Simulation summary

cubic Ni2Y2O7 (Fd-3m, cubic) by HSEsol -> ΔEf -2.18 eV per atom
orthorhombic AlInO3 (Pnma, orthorhombic), compare: mixture by RPBE -> RPBE equilibrium volume 10.40 Å³ per atom, RPBE enthalpy of formation ΔHf at 0 K -2.014 eV per atom
tetragonal ordered Mg0.5Zn0.5P2 (P4_1, tetragonal) by HSEsol -> ε(0) 9.0
tetragonal ordered Hf0.5Zr0.5N (P4/mmm, tetragonal) by DFT-r2SCAN -> average volume per atom 11.8 Å³ per atom
orthorhombic PtCuO2 (Pmna, orthorhombic) by r2SCAN+U -> G 49 GPa, E 134 GPa
Sr3Cu4O8 (Ibam) by r2SCAN+U -> compression modulus 96 GPa
K2C2 (I41/acd) by DFT-HSE06 -> calculated bandgap 4.52 eV
triclinic Bi3NaS5 (P-1, triclinic) by r2SCAN+rVV10 -> G 24 GPa, E 60 GPa
CaAl2Si2-type Mg2BaAs2, temperature: 300, bands: hse06, carriers: holes, doping: 19 by AMSET without the carriers' screening of phonons (r2SCAN's bands fitted to HSE06's, with spin-orbit coupling) -> p-type Seebeck coefficient S (10¹⁹ cm⁻³, 300 K, AMSET) 271 μV/K, AMSET-calculated p-type power factor maximized over carrier concentration at room temperature 5.6 μW/(cm K²), maximum p-type power factor along the best axis at room temperature from AMSET 5.9 μW/(cm K²), p-type power factor anisotropy at room temperature (AMSET, best-axis peak over worst-axis value at the same doping) 1.2, ZT_max (p-type, T = 300 K, κph assumed) 0.14
OsTe2 (Pnnm) by r2SCAN+rVV10 -> ΔEf -0.15 eV per atom
tetragonal dysprosium fluorosulfide (P4/nmm, tetragonal), (001)-oriented surface by r2SCAN+rVV10 (remark: 4f levels left out) -> IP 6.95 eV
orthorhombic Th2Li2Si3 (Cmcm, orthorhombic) by time-dependent r2SCAN -> main EELS peak energy (TDDFT) 15.6 eV
orthorhombic NiBaO2 (Cmcm, orthorhombic) by r2SCAN+U+rVV10 -> ΔEf -2.01 eV per atom
Al2Sn3F12 (R3c) by DFT-r2SCAN -> net magnetic moment μ 0.00 μB/atom
Sc2FeCu (Fm-3m) by DFT-r2SCAN -> net magnetic moment μ 0.00 μB/atom
rhombohedral Sn3LaLiTe5 (R3m, rhombohedral) by DFT-r2SCAN -> average volume per atom 32.9 Å³ per atom
YCuZnAs2 (P3m1) by Boltzmann equation in r2SCAN -> wave-like tunneling fraction of the lattice thermal conductivity at room temperature from the Boltzmann transport equation with r2SCAN 4.78 %, κL anisotropy (max/min) at room temperature from the r²SCAN phonon BTE 2.77, 300 K lattice thermal conductivity (LTC) in the lowest-κ direction from r2SCAN Boltzmann transport calculations 1.50 W/(m K), r2SCAN Boltzmann-equation mean phonon linewidth relative to frequency at room temperature 3.75 %, directionally averaged lattice contribution to the thermal conductivity at room temperature (DFT, r2SCAN) 3.26 W/(m K)
hexagonal Ta6CsS8 (P-6, hexagonal) by DFT-PBEsol -> ΔEf -1.13 eV per atom
monoclinic Ga3AsS3 (Cm, monoclinic), (010)-oriented surface by r2SCAN+rVV10 -> surface energy γ 0.61 J/m²
PtTiO4 (I41md), temperature: 300 by Boltzmann equation in r2SCAN+U -> directionally averaged κL at room temperature (BTE, r2SCAN+U) 18.23 W/(m K), lowest directional κL at room temperature (r2SCAN+U, phonon BTE) 16.76 W/(m K), κL,max/κL,min at room temperature from the r²SCAN+U phonon BTE 1.26, average phonon linewidth-to-frequency ratio at room temperature from the Boltzmann transport equation with r2SCAN+U 1.27 %, relative contribution of phonon coherences to the lattice thermal conductivity at room temperature (BTE, r2SCAN+U) 2.60 %
trigonal Th2PbO2 (P-3m1, trigonal), (01-12)-oriented surface by DFT-r2SCAN -> E_vac − EF 3.08 eV
monoclinic ordered Ba0.5Sr0.5La2BeO5 (P2_1, monoclinic) by DFT-r2SCAN -> ΔEf -3.36 eV per atom
monoclinic hafnium oxide (C2/m, monoclinic) by DFT-r2SCAN -> net magnetic moment μ 0.00 μB/atom
triclinic Zn8N8H16ClF7 (P1, triclinic) by DFT-r2SCAN -> ε(0) 5.8
HfTe2O8 (P21) by r2SCAN+rVV10 -> average volume per atom 11.7 Å³ per atom
trigonal Bi2BaO6 (P-31m, trigonal) by DFT-r2SCAN -> average volume per atom 17.5 Å³ per atom
cubic Sn3InCu4Mg4 (P-43m, cubic) by DFT-r2SCAN -> polarization-dependent reflectance difference (633 nm) 0 points, color coordinate difference a* − b* 70
hexagonal titanium dibromide (P6_3/mmc, hexagonal) by HSE06+D3 -> calculated bandgap 1.75 eV
orthorhombic iron disulfide, temperature: 600, bands: hse06, doping: 21 by Boltzmann transport at a constant relaxation time (r2SCAN's bands fitted to HSE06's, with spin-orbit coupling) -> S (n-type, 10²¹ cm⁻³, 600 K, constant τ) -109 μV/K, electron transport effective mass at 600 K and a carrier density of 10²¹ cm⁻³ 1.10 m0, n-type Fermi surface complexity factor Nv*K* (10²¹ cm⁻³, 600 K) 2.4, peak thermoelectric power factor (PF) for electrons at 600 K with a constant relaxation time of 10 fs 30.2 μW/(cm K²), maximum n-type power factor along the best axis at 600 K (τ = 10 fs) 38.9 μW/(cm K²), n-type power factor anisotropy at 600 K (best-axis peak over worst-axis value at the same doping) 2.2
rhombohedral ScSiTe3 (R-3, rhombohedral) by r2SCAN+rVV10 -> calculated density 4.96 g/cc, signed distance to the hull of all other phases (positive above) -35 meV/atom, atomisation energy per atom 4.11 eV per atom
monoclinic ordered Mg0.5Zn2.5Be2S5 (Cm, monoclinic) by DFT-r2SCAN -> calculated smallest direct gap 3.52 eV
tetragonal SnFe9 (P4/m, tetragonal), double counting: fixed, bands: r2scan, kelvin: 600 by r2SCAN+DMFT at 600 K with a fixed double counting -> relative resistivity variation (assumed scattering rate 1/τ → 0.1/τ) 4 %, DMFT-calculated S²/ρ in the PM phase at 600 K 0.0 μW/(cm K²), electronic thermal conductivity κe in the paramagnetic state at 600 K from DMFT 12.3 W/(m K)